{"compound": "Ba₂SrO₃", "space_group": "Fddd, No. 70", "system": "hole-type charge carriers", "method": "r²SCAN + SOC", "Seebeck coefficient at 300 K (doping 1e+18 per cm³) [μV/K]": 728, "Seebeck coefficient at 300 K (doping 1e+19 per cm³) [μV/K]": 530, "Seebeck coefficient at 300 K (doping 1e+20 per cm³) [μV/K]": 332, "Seebeck coefficient at 300 K (doping 1e+21 per cm³) [μV/K]": 134}